Calculations on a free-standing 2D crystal of ordered PbS0.5Se0.5 with DFT-HSE06 (remark: doubtful) yield an electron affinity (EA) of 2.7 eV.
Calculations on ordered Mg0.5Zn0.5Se(10-10) (P63mc, #186) (3.6 Å thick film) with DFT (LDA) yield an electron affinity (EA) of 3.3 eV.
Calculations on the (100) surface of SnPb2Ge3 (I-4m2) (4.5 Å film) with DFT-PBE yield an electron affinity (EA) of 4.0 eV.
Calculations on a free-standing 2D crystal of ordered In0.75Ga0.25Te (Pm, #6) (1 monolayer) with DFT (LDA) (remark: doubtful) yield an electron affinity (EA) of 4.1 eV.
Calculations on a sheet of Si2CO2 (I-4m2) (1 layer) with PBE+D3(BJ) yield an electron affinity (EA) of 4.4 eV.
With r²SCAN+D4, we obtain for ordered In0.5Ga0.5Sb(100) (Pmn21, #31) (8.9 Å thick film) an electron affinity (EA) of 3.8 eV.
With DFT-HSE06, we obtain for MgTe3(100) (P-421m, #113) (15.5 Å thick film) (remark: doubtful: the cells may differ in a second way, such as a distortion that only some of them made, so their differences needn't come from the stated change) an electron affinity (EA) of 4.6 eV.
Calculations on a free-standing 2D crystal of ordered WS1.5Se0.5 (Pmn21, #31) (1 monolayer) with PBE+D3(BJ) (remark: doubtful) yield an electron affinity (EA) of 3.9 eV.
Calculations on a (100) thin film of ScIn3Te4 (about 8 Å thick, with selenium in place of the outermost tellurium) with DFT (LDA) yield an electron affinity (EA) of 4.9 eV.
Calculations on ordered Sc0.5In0.5N(110) (P4/mmm, #123) (11.4 Å thick film) with DFT-PBEsol yield an electron affinity (EA) of 3.8 eV.
Calculations on CaC2-type barium dioxide(001) (6.9 Å thick film) with DFT-PBE yield an electron affinity (EA) of 1.8 eV.
Calculations on the (11-20) surface of CdZn2S2Se (P3m1) (5.9 Å film) with HSE06@PBE yield an electron affinity (EA) of 3.6 eV.
With DFT-r2SCAN, we obtain for the (110) surface of half-Heusler YNiBi (F-43m) (13.5 Å film) an electron affinity (EA) of 3.5 eV.
Calculations on Li2Sr2CTe(100) (Pmn21, #31) (4.1 Å thick film) with PBE+D3(BJ) yield an electron affinity (EA) of 1.9 eV.
With DFT (LDA), we obtain for PbCdSSe(11-20) (R3m, #160) (8.0 Å thick film) an electron affinity (EA) of 3.7 eV.
With PW91, we obtain for YSc2In2N5(010) (Imm2, #44) (6.9 Å thick film) an electron affinity (EA) of 3.1 eV.
With rev-vdW-DF2, we obtain for a sheet of 2H-WTe2 (P63/mmc) (1 layer) an electron affinity (EA) of 3.8 eV.
Calculations on TiGeO4(100) (Pmn21, #31) (4.4 Å thick film) with DFT-PBE yield an electron affinity (EA) of 5.6 eV.
Calculations on zinc-blende boron monophosphide(110) (F-43m, #216) (11.2 Å thick film) with DFT-r2SCAN yield an electron affinity (EA) of 5.3 eV.
With PBE+D3(BJ), we obtain for NaGaSe2(101) (I4/mcm, #140) (7.4 Å thick film) an electron affinity (EA) of 3.5 eV.
With HSE06@PBE, we obtain for a free-standing 2D crystal of 10H-plumbous iodide (2-layer-thick film) an electron affinity (EA) of 3.6 eV.
Calculations on a free-standing 2D crystal of ordered Sn0.5Ge0.5Sb2TeSe3 with DFT-PBE yield an electron affinity (EA) of 4.7 eV.
With DFT (LDA), we obtain for a sheet of WSeTe (P-3m1) (4 layers) an electron affinity (EA) of 3.7 eV.
With HSE06@PBE, we obtain for the (110) surface of AlSb (F-43m) (8.7 Å film) an electron affinity (EA) of 3.8 eV. As measured, it has an electron affinity of 3.65 eV (single crystal, (110) face, photoelectric threshold minus gap).